Simulation summary

Formula; System; Theory; Remark; Result
S/h-BN (one atom on a pristine free-standing monolayer); at the landing position; HSE06-D3(BJ) on r2SCAN+rVV10 geometries; -; theoretical electronic bandgap at the Gamma point (periodic sheet, 72 atoms) 4.44 eV
one He atom on free-standing pristine monolayer 1T-PtSe2; physically adsorbed; HSE06-D3(BJ) on r2SCAN+rVV10 geometries; -; theoretical electronic bandgap at the Gamma point (periodic sheet, 48 atoms) 1.93 eV
Cl/h-BN (one atom on a free-standing monolayer with a single B vacancy); at the TS for diffusion through the layer; HSE06-D3(BJ) on r2SCAN+rVV10 geometries; -; theoretical electronic bandgap at the Gamma point (periodic sheet, 71 atoms) 2.58 eV
Ne/h-BN (one atom on a pristine free-standing monolayer); at the TS for diffusion through the layer; HSE06-D3(BJ) on r2SCAN+rVV10 geometries; bonds of the sheet break open; theoretical electronic bandgap at the Gamma point (periodic sheet, 72 atoms) 2.98 eV
Se/h-BN (one atom on a pristine free-standing monolayer); at the TS for diffusion through the layer; HSE06-D3(BJ) on r2SCAN+rVV10 geometries; bonds of the sheet break open; theoretical electronic bandgap at the Gamma point (periodic sheet, 72 atoms) 4.40 eV
one hydrogen atom on defect-free free-standing hexagonal bilayer SiO2; at the landing position; r2SCAN+rVV10; -; theoretical electronic bandgap at the Gamma point (periodic sheet, 84 atoms) 5.00 eV
one Xe atom on free-standing monolayer h-BN with a six-atom hole (one ring) whose 6 rim atoms each carry one H; at the TS for diffusion through the layer; HSE06-D3(BJ) on r2SCAN+rVV10 geometries; -; theoretical electronic bandgap at the Gamma point (periodic sheet, 72 atoms) 5.54 eV
one HF molecule on free-standing monolayer h-BN with a six-atom hole (one ring) whose 6 rim atoms each carry one H; at the transition state for passing through; HSE06-D3(BJ) on r2SCAN+rVV10 geometries; -; theoretical electronic bandgap at the Gamma point (periodic sheet, 72 atoms) 5.38 eV
free-standing monolayer 1T-HfS2 with one S vacancy in the upper face; in a periodic sheet of 47 atoms; HSE06-D3(BJ) on r2SCAN+rVV10 geometries; -; theoretical gap between the filled and empty levels at Γ 0.36 eV
one N atom on free-standing monolayer h-BN with a single N vacancy; the relaxed defect's two sides differ, and one is called the upper, where it lands from above; HSE06-D3(BJ) on r2SCAN+rVV10 geometries; -; theoretical electronic bandgap at the Gamma point (periodic sheet, 71 atoms) 5.65 eV
H2S (one molecule) on hexagonal bilayer SiO2 (free-standing, no defects); physically adsorbed; r2SCAN+rVV10; -; theoretical electronic bandgap at the Gamma point (periodic sheet, 84 atoms) 4.02 eV
one H2 molecule on free-standing monolayer 1H-WSe2 with one Se vacancy in the upper face; dissociated and chemisorbed; r2SCAN+rVV10; one such state, which may not be the lowest; theoretical electronic bandgap at the Gamma point (periodic sheet, 80 atoms) 1.18 eV
one Ne atom on free-standing pristine monolayer 1H-MoS2; in its well within the opening; r2SCAN+rVV10; -; theoretical electronic bandgap at the Gamma point (periodic sheet, 81 atoms) 1.02 eV
one He atom on free-standing monolayer 1H-MoS2 with two S vacancies, one in each face and as close as they can be; physically adsorbed; HSE06-D3(BJ) on r2SCAN+rVV10 geometries; -; theoretical electronic bandgap at the Gamma point (periodic sheet, 79 atoms) 1.68 eV